wurtzite Al0.67Sc0.33N with 8.33% Mg on the cation sublattice and 8.33% O on the anion sublattice (zero external stress, single Al28Sc16Mg4N44O4 SQS cell, concerted ferroelectric switching via layered hexagonal geometry) was studied in DFT-PBEsol (remark: not checked against measurements), where its switching barrier equals 50.9 meV per formula unit and its energy of the reversed state relative to the start, with the dopants left in place equals 15.2 meV per formula unit. Within HSE06 on r2SCAN+rVV10 geometries, tellurium-doped ZrO2 in the polar Pca2_1 phase, Te on 12.5% of cation sites (zero stress, single Zr28Te4O64 SQS, homogeneous polarization switching via the tetragonal phase) (remark: not checked against measurements; the tetragonal structure is distorted) is found to have a switching barrier of 96.2 meV per formula unit. Within DFT (LDA), carbon-doped HfO2 in the polar Pca2_1 phase, C on 6.25% of cation sites (σ = 0, Hf30C2O64 SQS (one configuration), lowest path found for P reversal of 32 f.u., no constraint on the path) (remark: not checked against measurements) is found to have a switching barrier of 51.2 meV per formula unit. Within HSE06 on r2SCAN+rVV10 geometries, Yb-doped polar orthorhombic Hf0.5Zr0.5O2 (Pca2₁) with Yb on 6.25% of cation sites and charge-compensating vacancies on 1.56% of O sites (σ = 0, Hf15Zr15Yb2O63 SQS (one configuration), lowest path found for P reversal of 32 f.u., no constraint on the path) (remark: not checked against measurements) is found to have a switching barrier of 39.3 meV per formula unit. Within DFT (LDA), carbon-doped ZrO2 in the polar Pca2_1 phase, C on 6.25% of cation sites (σ = 0, Zr30C2O64 SQS (one configuration), lowest path found for P reversal of 32 f.u., no constraint on the path) (remark: not checked against measurements) is found to have a switching barrier of 58.3 meV per formula unit. Al-doped polar orthorhombic HfO2 (Pca2₁) with Al on 6.25% of cation sites and charge-compensating vacancies on 1.56% of O sites ((111) thin film, in-plane biaxial strain -1%, one Hf30Al2O63 quasirandom supercell, homogeneous ferroelectric switching with the path passing through the tetragonal polymorph) was studied in r2SCAN+rVV10 (remark: not checked against measurements; the tetragonal structure is distorted), where its switching barrier equals 48.3 meV per formula unit, its energy of the reversed state relative to the start, with the dopants left in place equals 35.3 meV per formula unit, its spontaneous polarization (half the charge switched along c) equals 45.1 μC/cm² and its spontaneous polarization (normal to the film) equals 26.7 μC/cm². Within DFT-PBEsol, In-doped wurtzite Al0.83Sc0.17N with In on 8.33% of cation sites (σ = 0, Al36Sc8In4N48 SQS (one configuration), lowest path found for P reversal of 48 f.u., no constraint on the path) (remark: not checked against measurements) is found to have a switching barrier of 77.2 meV per formula unit. Within HSE06 on r2SCAN+rVV10 geometries, Gd-doped wurtzite GaN with Gd on 8.33% of cation sites ((0001) thin film, in-plane biaxial strain +3%, one Ga44Gd4N48 quasirandom supercell, homogeneous ferroelectric switching along the path through the planar h-BN-like configuration) (remark: not checked against measurements) is found to have a switching barrier of 389.9 meV per formula unit.